compound & space group & functional & magnetic moment per atom [μ_B/atom] \\
\hline
PbI$_{2}$ (lead diiodide) & Pnnm, no. 58 & r2SCAN+rVV10 & 0.00 \\